With r2SCAN+rVV10 with HSE06 band edges, we obtain for OsP2(101) [Pnnm] with an InP(100) [F-43m] overlayer a valence band lineup (film measured from the substrate) of -0.305 eV and a conduction band lineup (film measured from the substrate) of -0.300 eV.